DFT (r2SCAN) gives the (101) surface of Zn2SnGeP4 (I-4) (ending in half a plane of P over Zn, P and Ge, from the bulk band edges) an E_vac − E_CBM of 3.69 eV.
DFT (r2SCAN) gives the (210) surface of periclase (magnesium oxide) (terminated by a half layer of MgO over MgO, from the bulk band edges) an E_vac − E_CBM of -0.08 eV. Experimentally, MgO (rocksalt, Fm-3m) has an electron affinity of 0.85 eV (300 K).
hybrid DFT (HSE06) predicts that the (001) surface of Ni4Nb2O9 (Pbcn) (ending in half a plane of Ni over O, from the bulk band edges) has an E_vac − E_CBM of 1.43 eV.
r2SCAN+rVV10 gives the (001) Br10O4Pb9 surface (P4/n) (terminated by a half layer of Br over 5 Br, from the bulk band edges) an E_vac − E_CBM of 3.70 eV.
DFT (r2SCAN) predicts that the (10-11) 2H-AlAuO2 surface (terminated by O (out of AuO) over Al, from the bulk band edges) has an E_vac − E_CBM of 5.71 eV.
DFT (r2SCAN) gives the (100) Na4O5U surface (I4/m) (terminated by Na over O and Na, from the bulk band edges) an E_vac − E_CBM of 2.00 eV.
DFT (r2SCAN) predicts that the (012) GdO3Y surface (Pnma) (terminated by YO over O, from the bulk band edges) has an E_vac − E_CBM of 0.23 eV.
hybrid DFT (HSE06) predicts that the (01-11) BiMg3Sb surface (P3m1) (terminated by Bi over Mg, from the bulk band edges) has an E_vac − E_CBM of 4.33 eV.
DFT (r2SCAN) gives the (10-10) surface of barium hexafluoroiridate(IV) (BaIrF6) (R-3) (terminated by F over a half layer of F and F, from the bulk band edges) an E_vac − E_CBM of 6.21 eV.
hybrid DFT (HSE06) gives the (001) ordered Hg0.5Cd0.5Te surface (P-4m2) (terminated by a half layer of Hg over Te, from the bulk band edges) an E_vac − E_CBM of 4.61 eV.
hybrid DFT (HSE06) predicts that the (0001) HgP2 surface (R3m) (terminated by P over P and Hg, from the bulk band edges) has an E_vac − E_CBM of 4.32 eV.
hybrid DFT (HSE06) predicts that the (110) ordered Cd0.875Zn0.125Te surface (F-43m) (terminated by Te over a half layer of Cd4Te2 and Cd3ZnTe4, from the bulk band edges) has an E_vac − E_CBM of 4.28 eV.
hybrid DFT (HSE06) predicts that the (101) CdCuF4 surface (I4/mcm) (terminated by F over Cd, from the bulk band edges) has an E_vac − E_CBM of 3.38 eV.
r2SCAN+U gives the (100) CoF4Rb2 surface (I4/mmm) (terminated by CoF4Rb2 over CoF4Rb2, from the bulk band edges) an E_vac − E_CBM of 1.01 eV.
hybrid DFT (HSE06) gives the (0001) Ga2HgSe2 surface (R-3m) (terminated by a half layer of Hg over Se, from the bulk band edges) an E_vac − E_CBM of 3.92 eV.
hybrid DFT (HSE06) gives the (010) I10IrY6 surface (P-1) (terminated by I over I and Y, from the bulk band edges) an E_vac − E_CBM of 3.68 eV.
hybrid DFT (HSE06) predicts that the (110) KB5O7(OH)2·H2O surface (P21/c) (terminated by H over BO, from the bulk band edges) has an E_vac − E_CBM of 0.07 eV.
r2SCAN+rVV10 gives the (001) surface of tin sesquiselenide (Sn2Se3) (Pnma) (terminated by Se over Sn, from the bulk band edges) an E_vac − E_CBM of 4.86 eV.
hybrid DFT (HSE06) predicts that the (100) surface of Cs3SmP2S8 (P21/c) (ending in Cs over S, from the bulk band edges) (remark: 4f levels left out) has an E_vac − E_CBM of 1.72 eV.
r2SCAN+rVV10 gives the (331) surface of cesium hexachlorogermanate (Cs2GeCl6) (Fm-3m) (terminated by 2 Cl over CsCl, from the bulk band edges) an E_vac − E_CBM of 4.76 eV.
r2SCAN+U predicts that the (001) surface of Ca2FeGaO5 (Pnma) (ending in 2 O over O, from the bulk band edges) has an E_vac − E_CBM of 3.42 eV.
hybrid DFT (HSE06) predicts that the (10-11) calcite-type gallium borate surface (R-3c) (terminated by a half layer of Ga over O, from the bulk band edges) has an E_vac − E_CBM of 3.45 eV.
hybrid DFT (HSE06) predicts that the (010) AgInSe3Zn surface (Cm) (terminated by AgInSe3Zn over AgInSe3Zn, from the bulk band edges) has an E_vac − E_CBM of 4.68 eV.
hybrid DFT (HSE06) predicts that the (110) CdCu2S2SiTe2 surface (C2) (terminated by a half layer of Cd over S, from the bulk band edges) has an E_vac − E_CBM of 3.99 eV.